formula & case & method & remark & result \\
\hline
a free-standing (010) film of 6 cation layers cut from polar orthorhombic (Pca21) ZrO2 & polar axis c, with 2 × (O replaced by NH) on each face per 27 Å² cell & one-shot HSE06 on r²SCAN+rVV10 orbitals and geometries & not checked against measurements; the bare film is only metastable & total-energy change per substitution of NH for O on the bare film, with uptake of NH3 and release of H2O (negative when energetically favoured) 0.839 eV \\
vacuum-separated Hf0.5Zr0.5O2 (101) slab containing 6 cation planes and constructed from the non-centrosymmetric orthorhombic structure (space group Pca2_1) & c as the polar axis, Hf and Zr alternating plane by plane, 37 Å² slab cell with 1 × (F replacing O on its negative face plus F⁻ added on its positive face) & PBEsol on r²SCAN+rVV10 geometries & not checked against measurements; the bare film is only metastable & reaction energy ΔE_r of the bare film with HF, releasing H2O, per pair of charges placed on the faces (negative if exothermic) -3.780 eV \\
vacuum-separated HfO2 (101) slab containing 4 cation planes and constructed from the non-centrosymmetric orthorhombic structure (space group Pca2_1) & polarization along c, 1 F⁻ adsorbed on the positive surface and 1 O replaced by F on the negative surface per 36 Å² cell & one-shot HSE06 on r²SCAN+rVV10 orbitals and geometries & not checked against measurements; the bare film is only metastable & reaction energy ΔE_r of the bare film with HF, releasing H2O, per pair of charges placed on the faces (negative if exothermic) -3.628 eV; ΔIP vs. bare film (bulk VBM reference, mean of both surfaces) 1.14 eV \\
freestanding (001)-oriented film of θ-phase Al2O3 (C2/m, 6 cation layers thick) & 2 NH in place of O on every face per 34 Å² cell, 2×1 surface cell, indices w.r.t. the 11.8 × 2.9 × 5.6 Å cell & one-shot HSE06 on r²SCAN+rVV10 orbitals and geometries & not checked against measurements & total-energy change per substitution of NH for O on the bare film, with uptake of NH3 and release of H2O (negative when energetically favoured) 0.642 eV \\